Computed values

crystal & symmetry & case & method & remark & result \\
\hline
the reaction W(C6H6)* + O* → W(cyclo[CCHCHCHCHCH])* + OH* on W(110) & - & - & harmonic transition-state theory on RPBE//rev-vdW-DF2 & an adsorbate's ring lies on the surface, and has nearly left its metal; the barrier may be far too high, as the path may not begin at the reactant's lowest pose & log10 of the forward rate constant in s⁻¹ (200 °C, per site at unit coverages) -2.1; log10 of the forward rate constant in s⁻¹ (300 °C, per site at unit coverages) 0.7; log10 of the forward rate constant in s⁻¹ (400 °C, per site at unit coverages) 2.6; log10 of the backward rate constant in s⁻¹ (300 °C, per site at unit coverages) 7.1 \\
amorphous Ga-Zn oxide (Ga:Zn = 1:5) & - & Zn atom (bonded to 4 O; 2.71 Å from the defect) at interstitial H (charge -1; as H on metal; nearest metals Zn at 1.6 Å, Ga at 2.6 Å, Zn at 2.7 Å, Zn at 3.0 Å and Ga at 3.0 Å) & LAK on r2SCAN geometries & such values missed their lab check; a learned potential made the glass; usually not the lowest form at this charge; includes a lasting rearrangement of the glass & quadrupole coupling C_Q of ⁶⁷Zn 19.9 MHz \\
ordered Hf0.5Zr0.5O2 & Pc & N(O)-Y(Hf), polar orthorhombic phase, Hf and Zr in alternate (001) planes, charge +3, spin 1/2, on the O site with 2 Hf and 1 Zr at a mean 2.11 Å, about C1 symmetry, nucleus: Zr with 6 O at 1.99 to 2.24 Å and 1 N at 2.26 Å, 2.26 Å from the atom with the most spin & r2SCAN on HSE06 geometries & the isotropic part lacks core polarization; in a test radical the isotropic part was over 25% off the all-electron value & axial ⁹¹Zr hyperfine coupling b (A∥ = a + 2b) -5.49 MHz \\
tetragonal (P42/nmc) Hf0.5Zr0.5O2 with Mg on 6.25% of the cation sites and Nb on 12.5% of the cation sites & - & stress-free, one quasi-random Hf13Zr13Nb4Mg2O64 cell & r2SCAN+rVV10 & not checked against measurements; the tetragonal cell is distorted, and is tetragonal only on average & Hill bulk modulus 179 GPa; Hill shear modulus 46 GPa \\
gas-phase dissociative ionization e⁻ + NbF4(NHtBu) → NbF4⁺ + NHtBu + 2 e⁻ & - & - & PBE0-D3(BJ)//ωB97X-D3(BJ) & not checked against measurements & thermochemical threshold energy at 0 K 11.42 eV \\
O-covered Ir(111) (0.25 ML, fcc sites, 2×2) & - & W atom (bonded to O and 4 Cl, and to O of the surface) of intact adsorbed WOCl4, surface concentration Γ = 0.98 nm⁻² & r2SCAN ΔSCF on r2SCAN+rVV10 geometries & its lab check passed, but had no case like this; partly dissociated, with a bond stretched by over 18%; its calibration, in a metal, may not carry over; at best metastable, as a reacted form is lower; a bond of the surface opens; less sure for a transition metal in a compound & core-level W 4f7/2 binding energy (from the Fermi level, calibrated to one measured line) 33.57 eV \\
hydroxylated monoclinic HfO2(-111), with 2.3 terminal OH, 2.3 bridging OH and 2.3 H2O per nm² & - & F atom (bonded to Mo; accepting an H bond from O) of intact adsorbed MoF6, coverage 0.76 per nm² & r2SCAN+rVV10 & a bond of the surface opens & bond length F-Mo 1.85 Å; hydrogen-bond length from H to its acceptor (accepted from O) 2.06 Å; height above the adsorbate-free surface's top heavy atom 1.1 Å \\
amorphous indium gallium zinc oxide with an atomic ratio of In:Ga:Zn = 3:1:1 & - & In atom (with a share of the trapped electrons; neighbours O at 2.13, 2.19, 2.19 and 2.22 Å; nearest metal In at 3.01 Å; 1.68 Å from the defect) at an O vacancy (charge 0; the missing O was bonded to 3 In; nearest metals In at 1.7 Å, In at 1.9 Å, In at 2.0 Å, In at 3.6 Å and Zn at 3.7 Å) & HSE06 on r2SCAN geometries & such values missed their lab check, which had only other elements; a learned potential made the glass & quadrupole coupling C_Q of ¹¹⁵In -182 MHz; field-gradient asymmetry η 0.22 \\